Calculated properties

gaseous Ru(SiH2Cl)Cl3 | ωB97M-V//ωB97X-D3(BJ) | multiplicity of the most stable spin state: 3
gaseous Ni(EtCp)Cl | ωB97M-V//ωB97X-D3(BJ) | multiplicity of the most stable spin state: 3
gaseous MoH2(EtCp)(SiH3) | ωB97M-V//ωB97X-D3(BJ) | multiplicity of the most stable spin state: 3
gaseous W(PF3)4⁻, anion of: tetrakis(trifluorophosphine)tungsten | ωB97M-V//ωB97X-D3(BJ) | ground state multiplicity M: 2